Simulation summary

DFT-PBEsol predicts that ordered Zr0.5Ti0.5Cu in Amm2, orthorhombic (-0.8% biaxial strain in the (100) plane) has a longest center-to-vertex distance in the Zr coordination polyhedron of 3.175 angstrom and a (100) out-of-plane strain of 0.811 %.
DFT-PBE gives ordered Hf0.5Zr0.5O2 in Pmmn, orthorhombic (-0.8% uniaxial strain along [001]) a longest center-to-vertex distance in the Zr coordination polyhedron of 2.080 angstrom and a mean lateral strain ε_lat of 0.079 %.